Relaxed structures from a DFT study of Ni(iPr-dad)2 adsorbed on Ni/Si-terminated NiSi(111) precovered with 1.3 N(CH3)2 per nm²

They can include metastable forms and reference structures, such as a clean host or a free molecule. Learned potentials proposed many of the starting structures, and made any amorphous part.

A slab (C20H44N6Ni57Si64), relaxed in rev-vdW-DF2 with the first 68 atoms held:
191
Lattice="12.7812 0 0 -2.3901 12.0786 0 0 0 30" pbc="T T F"
Si 12.391 1.375 6
Si 5.402 4.395 6
Si 11.195 7.415 6
Si 4.207 10.434 6
Ni 7.761 0.351 6.214
Ni 0.773 3.371 6.214
Ni 6.566 6.391 6.214
Ni -0.422 9.41 6.214
Si 2.795 2.331 6.349
Si 8.588 5.351 6.349
Si 1.6 8.37 6.349
Si 7.393 11.39 6.349
Si 8.068 2.721 6.425
Si 1.08 5.741 6.425
Si 6.873 8.76 6.425
Si -0.115 11.78 6.425
Ni 10.09 1.681 6.56
Ni 3.102 4.701 6.56
Ni 8.895 7.721 6.56
Ni 1.907 10.74 6.56
Si 5.46 0.657 6.774
Si 11.253 3.677 6.774
Si 4.265 6.697 6.774
Si 10.058 9.716 6.774
Ni 4.741 2.824 7.511
Ni 10.534 5.844 7.511
Ni 3.546 8.863 7.511
Ni 9.339 11.883 7.511
Ni 1.213 1.257 7.78
Ni 7.007 4.277 7.78
Ni 0.018 7.296 7.78
Ni 5.811 10.316 7.78
Si 7.483 0.404 8.517
Si 0.494 3.424 8.517
Si 6.288 6.443 8.517
Si -0.701 9.463 8.517
Ni 8.646 2.4 8.731
Ni 1.658 5.42 8.731
Ni 7.451 8.439 8.731
Ni 0.463 11.459 8.731
Si 10.668 1.36 8.866
Si 3.16 1.75 8.942
Si 3.68 4.379 8.866
Si 8.953 4.77 8.942
Si 9.473 7.399 8.866
Si 1.965 7.789 8.942
Si 2.485 10.419 8.866
Si 7.758 10.809 8.942
Ni 5.182 0.71 9.077
Ni 10.975 3.73 9.077
Ni 3.987 6.749 9.077
Ni 9.78 9.769 9.077
Si 6.345 2.706 9.291
Si -0.643 5.725 9.291
Si 5.15 8.745 9.291
Si -1.838 11.765 9.291
Ni -0.167 1.853 10.028
Ni 5.627 4.873 10.028
Ni -1.362 7.892 10.028
Ni 4.432 10.912 10.028
Ni 9.087 0.286 10.296
Ni 2.099 3.305 10.296
Ni 7.892 6.325 10.296
Ni 0.903 9.345 10.296
Si 8.368 2.453 11.033
Si 1.38 5.472 11.033
Si 7.173 8.492 11.033
Si 0.185 11.512 11.033
Ni 8.327 10.48 11.223
Ni 3.723 1.442 11.253
Ni 9.512 4.466 11.264
Ni 2.531 7.478 11.261
Si 5.736 0.366 11.419
Si 11.529 3.38 11.426
Si 4.557 6.404 11.447
Si 9.829 6.83 11.441
Si 10.353 9.431 11.422
Si 11.014 0.771 11.496
Si 4.029 3.812 11.477
Si 2.837 9.845 11.474
Ni 6.045 2.743 11.569
Ni -0.932 5.755 11.566
Ni 4.859 8.781 11.573
Ni -2.131 11.799 11.576
Si 1.439 1.711 11.752
Si 7.218 4.744 11.783
Si 0.242 7.754 11.759
Si 6.04 10.784 11.789
Ni 7.688 0.886 12.533
Ni 0.701 3.897 12.566
Ni 6.497 6.939 12.602
Ni -0.494 9.947 12.588
Ni 8.744 8.374 12.831
Ni 9.92 2.33 12.864
Ni 2.94 5.359 12.869
Ni 1.747 11.401 12.855
Si 3.363 1.383 13.632
Si 9.154 4.385 13.644
Ni 10.313 6.452 13.627
Si 2.182 7.438 13.638
Si 8.008 10.425 13.617
Ni 11.487 0.448 13.726
Ni 4.5 3.465 13.695
Ni 3.303 9.525 13.695
Ni 1.029 1.596 13.914
Si 6.453 2.352 13.914
Si -0.521 5.367 13.912
Ni -0.154 7.65 13.932
Si 5.228 8.395 13.929
Si -1.748 11.403 13.948
Si 11.875 2.826 13.997
Ni 6.834 4.643 13.981
Si 4.891 5.842 14.036
Si 10.684 8.852 13.99
Ni 5.644 10.675 13.978
Si 3.709 11.897 13.997
Si 9.266 0.516 14.275
Si 2.263 3.603 14.304
Si 8.115 6.613 14.29
Si 1.079 9.666 14.323
N 1.968 3.869 16.004
H 2.477 5.911 16.014
N 0.864 9.991 16.024
H 1.677 11.937 15.98
H 10.253 5.681 16.145
H 9.256 7.787 16.084
H 7.013 8.996 16.189
C 8.331 7.207 16.291
H 1.571 1.835 16.411
H 0.114 8.061 16.42
H 4.734 2.417 16.65
H 9.17 3.494 16.592
C 1.949 5.173 16.633
H 3.954 7.698 16.736
C 7.223 8.053 16.705
C 1.229 11.227 16.689
H 6.953 3.526 16.811
H 0.914 5.54 16.789
H 5.147 9.992 16.761
C 1.454 2.826 16.877
C 0.279 9.023 16.932
H 6.919 1.131 17.143
H 0.375 2.965 17.092
H 0.342 11.711 17.144
H 4.588 4.104 17.179
C 9.817 5.498 17.15
N 8.499 6.134 17.183
H 10.785 3.579 17.331
H -0.701 9.371 17.318
C 9.766 3.994 17.371
C 4.96 3.113 17.473
H 1.965 11.038 17.498
H 2.443 5.125 17.622
C 6.468 3.155 17.729
N 6.531 7.623 17.72
H 1.998 2.833 17.841
C 4.09 7.653 17.829
H 0.944 8.848 17.802
C 5.342 9.854 17.837
C 7.013 1.76 18.044
H 10.744 7.268 18.04
H -1.023 5.8 18.089
H 4.138 6.599 18.135
H 6.285 10.366 18.086
C 10.728 6.177 18.183
C 5.371 8.38 18.235
H 8.074 1.788 18.328
H 3.216 8.123 18.307
H 4.427 2.78 18.378
H 9.331 3.762 18.356
Ni 7.167 5.945 18.425
H 4.527 10.355 18.381
H 6.444 1.268 18.849
N 6.744 4.166 18.767
H 10.364 5.963 19.2
H 5.453 8.319 19.331
C 6.583 3.872 20.057
N 6.934 6.13 20.275
H 7.246 8.168 20.305
H 6.362 2.861 20.406
C 6.698 4.98 20.907
H 9.339 7.073 21.043
C 7.182 7.357 21.047
H 5.07 7.674 21.502
C 8.535 7.282 21.762
H 6.622 4.915 21.995
C 6.041 7.676 22.018
H 8.754 8.236 22.264
H 8.533 6.486 22.522
H 6.196 8.668 22.467
H 5.992 6.943 22.837
